compound & case & functional & remark & result \\
\hline
m-Hf$_{0.5}$Zr$_{0.5}$O$_2$ ($\bar{1}$01) slab in vacuum (P21/c, 16 cation layers) & plane-by-plane Hf/Zr ordering, uncovered surfaces & r²SCAN+rVV10 & not checked against measurements & average cation Bader charge in cation layer 1 from the surface (averaged over both surfaces) 2.59 e; average cation Bader charge in cation layer 2 from the surface (averaged over both surfaces) 2.66 e; average cation Bader charge in cation layer 3 from the surface (averaged over both surfaces) 2.66 e; average cation Bader charge in cation layer 4 from the surface (averaged over both surfaces) 2.67 e; average cation Bader charge in cation layer 5 from the surface (averaged over both surfaces) 2.66 e; average cation Bader charge in cation layer 6 from the surface (averaged over both surfaces) 2.66 e \\
a single Nb adatom on Si(111), with one H on each top Si atom & including any reaction with the surface & PBEsol & the same calculation in r2SCAN+rVV10 missed its lab check; it reacts with the surface, and a lower structure may well be missing; the program warned about an electronic state & energy required to remove the adatom from the surface to vacuum as a free atom 4.72 eV \\